Simulation summary

compound	symmetry	method	formation energy from the elements [eV atom⁻¹]
Gd1 O28 Sb1 Sn2 V8	P-1	r2SCAN meta-GGA	-2.40
Lu2Mg2Rh3Te8	R-3m	rev-vdW-DF2	-0.71
Ag1 Rh2 Te4	C2/m	r2SCAN+rVV10	-0.34
Al1 As8 In7	P2<sub>1</sub>3	r2SCAN+rVV10	-0.39
Ca7 F48 Ge1 Te8	R3m	r2SCAN0	-2.83
LiCaCd(BF4)F4	I-4m2	r2SCAN meta-GGA	-3.21
NiCuGa3	P3m1	r2SCAN meta-GGA	-0.26
Au2 Ba3	R-3	r2SCAN meta-GGA	-0.66